amorphous multicomponent oxide with In, Ga and Zn cations in a mole ratio of 1:4:1, O atom (neighbours Ga at 1.86 Å (which has 5 O), Ga at 1.86 Å (3 O); 3.15 Å from the defect) at an O vacancy (charge 0; the missing O was bonded to 3 Ga; nearest metals Ga at 1.5 Å, Ga at 1.7 Å, Ga at 2.5 Å, Ga at 3.3 Å and Ga at 3.5 Å); LAK with a full core hole on r2SCAN geometries (remark: such values missed their lab check; a learned potential made the glass); shift of the onset of the O K-edge absorption (relative to the same atom without the defect): -0.44 eV; shift of the centroid of the O K-edge absorption (relative to the same atom without the defect): 0.03 eV
SiBrCH3* → CH3* + SiBr* on Si-terminated Mo5Si3(110); RPBE//rev-vdW-DF2 (remark: not checked against measurements); reaction energy (each species adsorbed separately): 0.38 eV
H_O-doped rutile-type GeO2 (P42/mnm) at 1.04% O-site occupancy (7.5×10^20 cm^-3), neutral dopants arranged periodically, fixed undoped r2SCAN cell, without spin-orbit interaction; LAK on r2SCAN geometries (remark: the same calculation in HSE06 missed its lab check); calculated change in the band gap (undoped host with as many electrons in jellium): 0.003 eV; rise of the absorption edge (undoped host with as many electrons in jellium): 1.027 eV; optical effective mass (undoped host with as many electrons in jellium): 0.415 m_e; unscreened plasma energy (undoped host with as many electrons in jellium): 1.57 eV
monolayer GaSe-type AlSe on a polar monolayer of CuInP2Se6, √3×√3 on 1×1 cells, rotated by 30°, the polar layer strained to fit, the polar layer's dipole away from GaSe-type AlSe, which lies on its side without the Cu; rev-vdW-DF2 with spin-orbit coupling (remark: not checked against measurements); valence band maximum relative to the vacuum above (at Γ in the supercell's folded zone): -5.846 eV; share of the valence band maximum on layer 1 from the bottom: 100 %; share of the valence band maximum on layer 2 from the bottom: 0.00 %; conduction band minimum relative to the vacuum above (at Γ in the supercell's folded zone): -5.019 eV; share of the conduction band minimum on layer 1 from the bottom: 97 %; share of the conduction band minimum on layer 2 from the bottom: 3 %
pristine (101) facet of anatase TiO2, surface Ti atom (bonded to 5 O, and to Cl of the adsorbate; 0.7 Å below the adsorbate-free surface's top heavy atom; one of 2 alike) beside intact adsorbed TaCl5, surface concentration Γ = 0.86 nm⁻²; r2SCAN on r2SCAN+rVV10 geometries; Bader charge of Ti (ground state): 2.28 e
ordered Hf0.5Zr0.5O2 (space group Pc), magnesium-tungsten pair (Mg_Hf–W_Hf), polar orthorhombic phase, Hf and Zr in alternate (001) planes, charge +1, spin 1/2, about C1 symmetry, nucleus: Mg with 6 O at 2.03 to 2.38 Å, part of the defect, 2.1 Å from the atom with the most spin; DFT-HSE06; quadrupole coupling eQVzz/h of ²⁵Mg: 4.32 MHz; field-gradient asymmetry η: 0.17; net spin on the atom (in its Voronoi cell): -0.004 electrons; net s spin on the atom (in its PAW sphere): -0.001 electrons; net p spin on the atom (in its PAW sphere): -0.001 electrons
diamond cubic elemental silicon, indium-indium pair (In_Si–In_Si), minimum-energy configuration at every charge state; DD-r2SCAN; lowest principal value of the elastic dipole (positive if it expands the crystal) (charge 0): 3.4 eV; middle principal value of the elastic dipole (positive if it expands the crystal) (charge 0): 19.3 eV; highest principal value of the elastic dipole (positive if it expands the crystal) (charge 0): 19.3 eV
otherwise adsorbate-free GaN(10-10) surface, reaction N2H4(g) + H* → N2H3* + H2(g) (exchange with a surface group; the molecule's H atom bonds to the surface group's H atom, and the rest of the molecule stays on the surface) at a surface Ga atom, 1.32 nm² simulation cell; transition-state theory on RPBE//r2SCAN+rVV10 (remark: not checked against measurements); log10 of the rate of crossing the barrier in s⁻¹ (from the gas at 1 Torr, per free site, 700 °C): -1.8; log10 of the rate of crossing the barrier in s⁻¹ (from the gas at 1 Torr, per free site, 900 °C): -1.2; log10 of the rate of crossing the barrier in s⁻¹ (from the gas at 1 Torr, per free site, 1100 °C): -0.8; log10 of the rate constant of crossing the barrier in s⁻¹ (from the adsorbed state, 700 °C): 4.6; log10 of the rate constant of crossing the barrier in s⁻¹ (from the adsorbed state, 900 °C): 6.1; log10 of the rate constant of crossing the barrier in s⁻¹ (from the adsorbed state, 1100 °C): 7.2
Mo(110) (clean), band of the antisymmetric C-H stretch of CH3 bonded to three Mo (one mode per cell) at the reacting site after the step Pt(MeCp)Me3 → Pt(MeCp)Me2* + Me*, slab model with a cell area of 1.1 nm²; rev-vdW-DF2 (remark: such values missed their lab check in r2SCAN+rVV10; other bonds also changed, which the equation doesn't show; the product may have lower forms); harmonic wavenumber: 2622 cm-1
monoclinic zirconium(IV) oxide (space group P21/c), silicon-oxygen pair (Si_Zr–O_i), charge -2, at a 3-fold site of O, C1 symmetry, local vibrational mode: the 3rd highest of 3; DFT-r2SCAN (remark: its lab check passed, but had no case like this; may lie within the host's longitudinal optical band); harmonic wavenumber: 844 cm-1; harmonic wavenumber (72-site cell, one k-point): 856 cm-1; harmonic wavenumber (³⁰Si in place of ²⁸Si at the defect's Si): 837 cm-1
W-site Mg in amorphous Ta40W35Si25, arithmetic mean over sites; RPBE on r2SCAN geometries (remark: not checked against measurements; a learned potential made the glass; only 2 sites gave a value); substitution energy (against bulk Mg and bulk W): 0.79 eV
zinc-blende gallium monophosphide, vacancy-hydrogen pair (Va_Ga–H_i), q = -1, S = 1/2, approximate Cs symmetry; PBEsol on HSE06 geometries; net spin on all the Ga atoms: 0.11 electrons; net spin on all the H atoms: 0.02 electrons; net spin on all the P atoms: 0.87 electrons
cubic AlSc (space group Pm-3m), antimony at the scandium position, Δμ_i ≤ 0 and vacancy E_f ≥ 0 as the only bounds on the rich limits, no limits from other compounds; DFT-r2SCAN (remark: not checked against measurements; may not be converged with the cell's size); solution energy (Sc-rich, Sb from bulk Sb): 2.03 eV; solution energy (Al-rich, Sb from bulk Sb): 1.05 eV
tetragonal moly disilicide (space group I4/mmm), native silicon interstitial, non-split, open-site interstitial, lowest E_f of those found; r2SCAN + dilute-defect thermodynamics with r2SCAN vibrations (remark: not checked against measurements; may not be converged with the cell's size); log10 of the equilibrium concentration per lattice site at 400 °C (stoichiometric crystal): -35.4; log10 of the equilibrium concentration per lattice site at 400 °C (0.2 at.% excess Mo): -46.3; log10 of the equilibrium concentration per lattice site at 400 °C (0.2 at.% excess Si): -28.1
amorphous SiO2 with 4.1 OH per nm², band of the symmetric Si-Cl stretch of Cl bonded to Si (one mode per cell) at the reacting site before the step O-SiHCl2* + H2O → O-SiHCl(OH)* + HCl (earlier: SiHCl3 binds at O-H and loses Cl as HCl), 1.5 nm² cell; DFT-PBEsol (remark: one small patch, and a learned potential made the glass); mean length of the stretching bonds: 2.058 Å
O-vacancy defect close to the HfO2-on-InP(001) interface (InP termination: In), 0.3 Å into the amorphous HfO2 from interface 1, the upper cation-terminated (001) face of InP against HfO2, at a site bonded to 1 Hf + 2 In; HISS (remark: one site in one model; a metastable level in HSE06; includes a wider rearrangement of the stack; the same calculation in HSE06 missed its lab check); transition level above valence band of InP (+1/0): 0.94 eV